Computed values

Task: estimate the PET-OMat-S (machine-learned potential) result for trigonal VNb₂HfN₄(112̄0) surface (space group P3m1, No. 156) (thickness t = 5.9 Å).
Answer: γ_surf 2.0 J/m2

Task: estimate the PBEsol+SOC result for cubic AlZnCoRh(110) surface (space group F4̄3m, No. 216) (thickness t = 4.1 Å) (remark: doubtful: it includes the strain energy of another functional's geometry).
Answer: γ_surf 2.2 J/m2

Task: estimate the PBEsol+SOC result for hexagonal ZnNiCe(101̄0) surface (space group P6̄2m, No. 189) (thickness t = 5.9 Å).
Answer: γ_surf 1.6 J/m2

Task: estimate the HISS result for orthorhombic NiPt₂Ti₃Si₃(100) surface (space group Imm2, No. 44) (thickness t = 8.1 Å) (remark: doubtful: it includes the strain energy of another functional's geometry).
Answer: γ_surf 2.5 J/m2

Task: estimate the vdW-DF3-opt2 result for hexagonal Ga₂CuTi₆(101̄0) surface (space group P6̄2m, No. 189) (thickness t = 6.3 Å) (remark: doubtful: it includes the strain energy of another functional's geometry).
Answer: γ_surf 2.2 J/m2

Q: What does PET-OMAD-S (machine-learned potential) give for hexagonal AlGaPd₂Mg₄(112̄0) surface (space group P6̄m2, No. 187) (thickness t = 6.6 Å)?
A: The γ_surf is 1.1 J/m2.

Q: What does GGA-PBEsol give for trigonal MoW₂SiC₄(112̄0) surface (space group P3m1, No. 156) (thickness t = 6.2 Å) (remark: doubtful: the cell isn't fully relaxed)?
A: The γ_surf is 1.6 J/m2.

Task: estimate the PBEsol+U result for the (010) face of cobaltite (CoAsS) (thickness t = 16.5 Å).
Answer: γ_surf 1.5 J/m2

Q: What does r2SCAN+SOC give for tetragonal Pt₈Ge(110) surface (space group I4/mmm, No. 139) (thickness t = 11.7 Å) (remark: doubtful: it includes the strain energy of another functional's geometry)?
A: The γ_surf is 2.0 J/m2.

Task: estimate the r²SCAN result for tetragonal Ni₂MoSi₂(100) surface (space group P4/mbm, No. 127) (thickness t = 13.4 Å).
Answer: γ_surf 2.4 J/m2

Task: estimate the WC result for the (010) surface of Ag2AuGaF6 (space group C2/m) (12.8 Å film) (remark: doubtful: it includes the strain energy of another functional's geometry).
Answer: γ_surf 0.3 J/m2

Task: estimate the HSEsol result for rhombohedral In₂IrBa(112̄0) surface (space group R3m, No. 160) (thickness t = 7.0 Å) (remark: doubtful: it includes the strain energy of another functional's geometry).
Answer: γ_surf 0.8 J/m2